Calculations on Bi₂Sb₂STe₅ (space group Cm, No. 8) with PBE0 yield a calculated largest energy gap near the Fermi level of 1.285 eV and a calculated occupied-unoccupied gap of 1.285 eV. Calculations on a 4H-silicon carbide(10-10) slab (5.3 Å film, hydrogen-capped) with DFT-LDA yield a conduction band minimum below the vacuum level of 2.18 eV. With DFT (PBE), we obtain for NiCuAl (space group P3m1) an elastic tensor component C13 of 84.92 GPa, an elastic tensor component C33 of 266.4 GPa, an elastic tensor component C44 of 51.38 GPa, a Poisson's ratio νH in the Hill approximation of 0.328, an aggregate compressional wave velocity VP of 5.548 km/s and an aggregate shear-wave velocity VS of 2.810 km/s. With DFT (PBE), we obtain for a layered hexagonal aluminum nitride(10-10) slab (14.3 Å film) a surface energy γ of 1.85 J m-2. Calculations on a free-standing 2D crystal of TaSnTe₂Se₂ with DFT (PBE) yield a lattice constant a of 3.414 Å, a cell parameter along the b axis of 7.330 Å, a mean nearest-neighbor separation of 2.715 Å, a thickness between the outermost atoms of 3.851 Å and a Sn–neighbour distance averaged over the 6 closest atoms of 3.108 Å. With rev-vdW-DF2, we obtain for TaWS4 (space group P-6m2) a lattice constant a of 3.247 Å and a c-axis lattice parameter of 12.28 Å. Calculations on CuAgO (space group Cmme, No. 67) with DFT-LDA (remark: doubtful: it relaxed to a cell whose proportions differ from the given one's by over 8%) yield a mixing enthalpy with respect to Pn-3m Cu₂O and Pn-3m Ag₂O of -32.22 meV/atom. With DFT-LDA, we obtain for a ScAlN₂(010) slab (space group Pna2₁, No. 33) (13.7 Å film) (remark: doubtful: it includes the strain energy of another functional's geometry) a surface energy γ of 2.09 J m-2. With PBEsol+D3(BJ), we obtain for a Li₂Ga(010) slab (space group Cmcm, No. 63) (18.7 Å film) a N(E) within ~0.2 eV of EF of 0.351 states/eV per atom. Calculations on BiSb3Se4Te2 (space group Pm) with HSE06 hybrid DFT yield a calculated band gap Eg of 0.58 eV. Calculations on neutral Hᵢ in Y₂TaNbO₈ (space group C2, No. 5) (24-atom cell, from the pure elements) with SevenNet-l3i5 (machine-learned potential) yield a formation energy E_f of 1.41 eV. With DFT (PBEsol), we obtain for neutral Vac_Si (site 1 of 6) in ZrTi₃Si₈ (space group Cm, No. 8) (24-atom cell, from the pure elements) a formation energy E_f of 1.42 eV. With PBE0@PBE, we obtain for NaBiSSe (space group Pmn2₁, No. 31) a calculated band gap Eg of 2.23 eV. With DFT (PBEsol), we obtain for a free-standing 2D crystal of As₃SbSe₃Te₃ a CBM effective mass of 0.10 m₀. With DFT (PBEsol), we obtain for the (110) surface of InAlN2 (space group I-42d) (5.0 Å film) a surface energy γ of 1.98 J m-2. Calculations on a γ-MoNi₃(100) slab (4.2 Å film) with DFT (PBEsol) yield a work function φ of 5.12 eV. With DFT (PBEsol), we obtain for PbSn₃O₈ (space group Cmmm, No. 65) a lowest ω_opt(Γ) (< 0 if imaginary) of 72.57 cm⁻¹. With DFT (PBEsol), we obtain for In substituting for Ga (6-fold site) in inverse spinel MgGa2O4 (space group Imma) (1 in 8) a lattice constant a of 5.874 Å, a cell parameter along the b axis of 5.983 Å, a c-axis lattice parameter of 8.325 Å, an average nearest-neighbor distance at the 6-coordinate dopant site of 2.141 Å and a volume change per atom of 2.778 %. With DFT (PBEsol), we obtain for In_Pd in PtPdSi (space group C2/m, No. 12) (1 in 8) a substitutional energy of 2.44 eV. Calculations on Sb_Bi in Bi₂Pd (space group I4/mmm, No. 139) (under -1.2% of biaxial strain in the (001) plane, 1 in 18) with r2SCAN+D3(BJ)-ATM yield a substitutional energy of -0.02 eV. Calculations on a free-standing 2D crystal of CrBr₃ (chromium tribromide) with WC (remark: doubtful: it includes the strain energy of another functional's geometry) yield an E_f of -0.94 eV per atom. With PET-OMat-S (machine-learned potential), we obtain for a TiNbCN(110) slab (space group P4/mmm, No. 123) (6.5 Å film) a surface energy γ of 1.07 J m-2. Calculations on a Ti₃MoN₂(010) slab (space group Imm2, No. 44) (4.2 Å film) with DFT (PBEsol) yield a calculated band gap Eg of 0.00 eV. With r2SCAN meta-GGA, we obtain for Ag₄WO₄ (space group I4/mmm, No. 139) a lattice constant a of 7.180 Å, a c-axis lattice parameter of 4.957 Å, a ρ of 8.828 g/cm3, a mean nearest-neighbor separation of 2.110 Å and a separation of the closest pair of atoms of 1.892 Å. Calculations on neutral Vac_O (next to 6 Mg) in Mg₃ZnO₄ (space group Pm-3m, No. 221) (32-atom cell, from the pure elements) with DFT-LDA (remark: doubtful: it includes the strain energy of another functional's geometry) yield a formation energy E_f of 7.44 eV. With EAM (force field), we obtain for a TiAu₄(110) slab (space group I4/m, No. 87) (13.7 Å film) a surface energy γ of 1.16 J m-2. Calculations on a PbZrS₃(010) slab (space group Pnma, No. 62) (5.6 Å film) with DFT-LDA yield a conduction band minimum below the vacuum level of 4.22 eV. Calculations on a sheet of W2S3Te (space group Pmc21) (2 layers) with PBE+D3(BJ) (remark: doubtful) yield a conduction band minimum below the vacuum level of 3.22 eV. Calculations on a Cs₂TiPCl(11-20) slab (space group P-6m2, No. 187) (6.4 Å film) with DFT (PBEsol) yield a surface energy γ of 0.16 J m-2. With HSE06 hybrid DFT, we obtain for neutral Vac_O (next to 2 Ti and 1 Zr) in HfZrTi₂O₈ (space group C222, No. 21) (36-atom cell) (remark: doubtful: the moment doesn't fit the electron count, so bands are partly filled on this k-mesh) a calculated largest energy gap near the Fermi level of 3.408 eV, a calculated occupied-unoccupied gap of 0.000 eV, a total spin moment per cell of 1 Bohr magnetons and a highest spin magnetic moment among all atomic sites of 0.164 Bohr magnetons. With HSE06@PBE, we obtain for SiGe2N4 (space group I-42d) a calculated band gap Eg of 4.09 eV. With DFT (PBEsol), we obtain for Sn₂GeSi (space group R3m, No. 160) a V/N of 27.7 Å3/atom.